Crystal & Symmetry & Functional & Result \\
\hline
Fe5Be2P & I4/mmm & r2SCAN & largest atomic moment 2.53 μB; magnetisation 1.58 T; size of the spin polarisation at Fermi level 20 %; lead of parallel spins over the best other order 64 meV per magnetic atom \\
SnO(OH)2 & Cm & r²SCAN+rVV10 & formation energy -1.42 eV per atom \\